When the gas-phase dissociative electron attachment e⁻ + As(NH2)2 → As(NH2)⁻ + NH2 is calculated with r2SCAN-D4//ωB97X-D3(BJ) (remark: not checked against measurements), the minimum energy thermochemically required for the reaction at 0 K is 2.04 eV.

We ran PBE0-D3(BJ)//ωB97X-D3(BJ) on dissociative ionization of gaseous CHClBrI into CHClI + Br⁺ + 2 e⁻ by electron impact and found that its minimum energy thermochemically required for the reaction at 0 K is 14.18 eV.

We ran CCSD(T)//ωB97X-D3(BJ) on the gas-phase ion-pair formation e⁻ + TaO2H → Ta(O)H⁺ + O⁻ + e⁻ (remark: not checked against measurements; a ground state's spin is unsure) and found that its minimum energy thermochemically required for the reaction at 0 K is 13.56 eV.

When the gas-phase dissociative electron attachment e⁻ + SnH3Ph → SnH2Ph⁻ + H is calculated with CCSD(T)//ωB97X-D3(BJ) (remark: not checked against measurements), the minimum energy thermochemically required for the reaction at 0 K is 1.15 eV.

We ran B2GP-PLYP-D3(BJ)//ωB97X-D3(BJ) on dissociative electron ionisation of isolated In(SiCl3)Cl2 (products: InCl2, SiCl3⁺, 2 e⁻) (remark: not checked against measurements) and found that its minimum energy thermochemically required for the reaction at 0 K is 10.38 eV.

When loss of neutral NH2 on electron ionization of gas-phase B(NH2) to leave B⁺ and 2 free electrons is calculated with PBE0-D3(BJ)//ωB97X-D3(BJ) (remark: not checked against measurements), the minimum energy thermochemically required for the reaction at 0 K is 14.18 eV.

When the gas-phase DEA reaction TaCl5(PH3) + e⁻ → TaCl4(PH3)⁻ + Cl is calculated with PBE0-D3(BJ)//ωB97X-D3(BJ) (remark: not checked against measurements), the minimum energy thermochemically required for the reaction at 0 K is 1.72 eV.

We ran r2SCAN-D4//ωB97X-D3(BJ) on the gas-phase dissociative ionization e⁻ + Ti(NH2)2(NMe2)2 → Ti(NH2)2(NMe2)⁺ + NMe2 + 2 e⁻ (remark: not checked against measurements) and found that its minimum energy thermochemically required for the reaction at 0 K is 9.08 eV.

We ran CCSD(T)//ωB97X-D3(BJ) on dissociative electron ionisation of isolated GaH3(PH3) (products: GaH3, PH3⁺, 2 e⁻) (remark: not checked against measurements) and found that its minimum energy thermochemically required for the reaction at 0 K is 10.27 eV.

We ran ωB97M-V//ωB97X-D3(BJ) on the gas-phase dissociative electron attachment e⁻ + NiOCl → NiO + Cl⁻ (remark: not checked against measurements) and found that its minimum energy thermochemically required for the reaction at 0 K is 0.00 eV.

We ran PBE0-D3(BJ)//ωB97X-D3(BJ) on the gas-phase dissociative ionization e⁻ + GaCl3(PMe3) → GaCl2(PMe3) + Cl⁺ + 2 e⁻ (remark: not checked against measurements) and found that its minimum energy thermochemically required for the reaction at 0 K is 17.41 eV.

We ran CCSD(T)//ωB97X-D3(BJ) on the reaction BaF2(g) + e⁻ → BaF⁺(g) + F(g) + 2e⁻ (remark: not checked against measurements) and found that its minimum energy thermochemically required for the reaction at 0 K is 10.78 eV.